r²SCAN gives Ta4N5 (space group I4/m, no. 87) (-2% biaxial strain in the (100) plane) a lattice constant c of 4.186 Å, a density of 13.43 g/cm³, a mean distance to the nearest neighbour of 2.079 Å, a shortest distance from Ta to its first shell of neighbours of 2.051 Å, a longest distance from Ta to its first shell of neighbours of 2.226 Å and a strain normal to the (100) plane of 1.217 %. Experimentally, unstrained Ta4N5 (tetragonal, I4/m) has a = 6.84, c = 4.241 Å.